crystal, case, functional, remark, result
paratellurite (TeO₂), interstitial Ag (Agᵢ), DD-RSH-CAM, -, "distance from the Ag atom to its nearest neighbour, O (charge +3) 1.94 Å; distance from the Ag atom to its nearest neighbour, O (charge +2) 2.03 Å; distance from the Ag atom to its nearest neighbour, O (charge +1) 2.25 Å; distance from the Ag atom to its nearest neighbour, O (charge -1) 2.21 Å"
otherwise clean 1 ML Ge/Si(001)-(2×1), "reaction PHC(CH3)3* → PH* + H* + CH2C(CH3)2(g) (β-hydride elimination; the group's β H atom goes to a surface Ge atom that is two bonds from its site) at the two atoms of one dimer (Ge-PHC(CH3)3 and Ge-H), slab model with a 2.36 nm² lateral cell", r2SCAN+rVV10, not checked against measurements, "reaction energy (to the separated products) 1.58 eV; reaction energy (to the adsorbed products, before desorption) 1.12 eV; desorption energy of the gaseous product 0.46 eV"
reaction Al(acac)I* → Al(acac)* + I* on Al/Cu-terminated θ-CuAl2(101), acac: acetylacetonate, optB88-vdW//rev-vdW-DF2, the same calculation in rev-vdW-DF2 missed its lab check, activation barrier from the adsorbed reactant 0.54 eV
interstitial O near the interface of amorphous Al2O3 on amorphous InGaZnO4, "0.9 Å into the amorphous Al2O3 from interface 2, bonded to 2 O at charge +2, bonded to 3 Al at charge -2", HISS, one site in one model; not converged with the cell's size; its depth differs with its charge; the same calculation in HSE06 missed its lab check, transition level above valence band of amorphous InGaZnO4 (+1/0) 1.74 eV
sublimation of solid CdBr₂ to gaseous CdBr₂, "layered form in space group P63mc, primitive cell containing 2 formula units", rev-vdW-DF2, this method missed its lab check on differences between like compounds, change in zero-point energy on sublimation -1.5 kJ/mol
amorphous In-Ga-Zn-O (In:Ga:Zn = 1:1:4), "O atom (bonded to 1 In and 3 Zn at 1.96 to 2.11 Å), quenched structure 6, no defects", HSE06 on r2SCAN geometries, such values missed their lab check; a learned potential made the glass, quadrupole coupling C_Q of ¹⁷O 3.26 MHz
antiparallel bilayer of H-WTe2 on HfS2 in AbC BaB stacking, "registry given bottom first, anions in caps, strained to a shared lattice constant a", r2SCAN+rVV10, "not checked against measurements; rough, as the gap is nearly or fully closed", valence band maximum relative to the vacuum above (at K) -4.926 eV; share of the valence band maximum on layer 1 from the bottom 0.00 %; share of the valence band maximum on layer 2 from the bottom 100 %; conduction band minimum relative to the vacuum above (at M) -4.925 eV; share of the conduction band minimum on layer 1 from the bottom 100 %; share of the conduction band minimum on layer 2 from the bottom 0.00 %
amorphous SiO2 with 4.1 OH per nm², "reaction (O)2ZrCl2* + H2O → (O)2ZrCl(OH)* + HCl (co-reactant's ligand exchange; following O-H* + ZrCl4 → O-ZrCl3* + HCl and then O-H* + O-ZrCl3* → (O)2ZrCl2* + HCl; the grafted Zr is bonded to two O and one OH of the surface), 1.45 nm² cell", HSE06-D3(BJ)//r2SCAN+rVV10 with a CCSD(T) cluster correction, not checked against measurements; one patch of a glass that a learned potential made, "reaction energy (from the separated reactants to the separated products) 0.44 eV; reaction energy (from the separated reactants to the adsorbed products, before desorption) -0.01 eV; desorption energy of the gaseous product 0.44 eV"